DFT results

r2SCAN+rVV10 run on Rb3Np2ZrS6 [C2/m] finished: Rb 4p orbital occupancy per atom = 6.0, centre of gravity of the occupied Rb 4p states with respect to the Fermi energy = -12.62 eV, Np 6d orbital occupancy per atom = 2.0, Np 5f orbital occupancy per atom = 4.2, centre of gravity of the occupied Np 5f states with respect to the Fermi energy = -1.18 eV, Zr 4d orbital occupancy per atom = 2.7
r2SCAN run on RbNaNiAs2 [Cmcm] finished: As 4p orbital occupancy per atom = 4.0, band center ε_4p − E_VBM of occupied As states = -3.17 eV
r2SCAN run on YAu2Ga3 [C2/m] finished: Ga 4p orbital occupancy per atom = 2.2, centre of gravity of the occupied Ga 4p states with respect to the Fermi energy = -3.55 eV
r2SCAN run on Ba2AgAl3Ge4 [P-4m2] finished: Ge 4s orbital occupancy per atom = 1.4, centre of gravity of the occupied Ge 4s states with respect to the Fermi energy = -8.65 eV, Ge 4p orbital occupancy per atom = 3.3, centre of gravity of the occupied Ge 4p states with respect to the Fermi energy = -3.00 eV
r2SCAN+U run on Zn5MnO4(BO3)2 [Pmc21] finished: Zn 3d orbital occupancy per atom = 9.9, centre of gravity of the occupied Zn 3d states with respect to the Fermi energy = -4.92 eV, Mn 3d orbital occupancy per atom = 4.8, centre of gravity of the occupied Mn 3d states with respect to the Fermi energy = -5.11 eV, B 2p orbital occupancy per atom = 1.0, centre of gravity of the occupied B 2p states with respect to the Fermi energy = -5.75 eV
r2SCAN run on Ba3In9Sn2 [Immm] finished: Sn 5s orbital occupancy per atom = 1.5, centre of gravity of the occupied Sn 5s states with respect to the Fermi energy = -6.86 eV, Sn 5p orbital occupancy per atom = 2.7, centre of gravity of the occupied Sn 5p states with respect to the Fermi energy = -2.70 eV
r2SCAN run on In4SnS8 [R3m] finished: S 3p orbital occupancy per atom = 4.6, band center ε_3p − E_VBM of occupied S states = -2.00 eV
r2SCAN run on Zr3RuCu2 [P-3m1] finished: Zr 4d orbital occupancy per atom = 3.1, centre of gravity of the occupied Zr 4d states with respect to the Fermi energy = -2.27 eV, Ru 4d orbital occupancy per atom = 7.4, centre of gravity of the occupied Ru 4d states with respect to the Fermi energy = -2.63 eV, Cu 3d orbital occupancy per atom = 9.6, centre of gravity of the occupied Cu 3d states with respect to the Fermi energy = -3.37 eV
r2SCAN+rVV10 run on LiTl3In2I6 [C2/m] finished: I 5p orbital occupancy per atom = 5.3, band center ε_5p − E_VBM of occupied I states = -2.23 eV
r2SCAN run on TiNiAuAl [F-43m] finished: Ti 3d orbital occupancy per atom = 2.9, centre of gravity of the occupied Ti 3d states with respect to the Fermi energy = -2.33 eV, Ni 3d orbital occupancy per atom = 8.9, centre of gravity of the occupied Ni 3d states with respect to the Fermi energy = -1.85 eV, Au 5d orbital occupancy per atom = 9.5, centre of gravity of the occupied Au 5d states with respect to the Fermi energy = -6.07 eV
r2SCAN+U run on Sr2MnV2O8(OH) [P2_1] finished: H 1s orbital occupancy per atom = 0.3, band center ε_1s − E_VBM of occupied H states = -7.22 eV
r2SCAN+rVV10 run on Na3ScNp2Se6 [C2/m] finished: Sc 3d orbital occupancy per atom = 1.6, Np 6d orbital occupancy per atom = 2.0, Np 5f orbital occupancy per atom = 4.2, band center ε_5f − E_VBM of occupied Np states = -0.87 eV, Se 4p orbital occupancy per atom = 4.8, band center ε_4p − E_VBM of occupied Se states = -3.15 eV